luzonite-type In0.25Ga0.75N by SCAN+rVV10 -> energy of mixing ΔE_mix (reference states: GaN and InN, both in space group F-43m) 45.27 meV atom⁻¹